DFT results

Q: What does PET-MAD-S 1.6 (machine-learned potential) give for tetragonal TiMo2 (I4/mmm) (using the WMo2 cell parameters)?
A: The minimum optical phonon frequency ω_min at the Γ point (imaginary modes negative) is 204.9 1/cm.